{"formula": "Li7SbO6", "sg": "R3, no. 146", "xc": "HSE", "computed band gap [eV]": 5.67}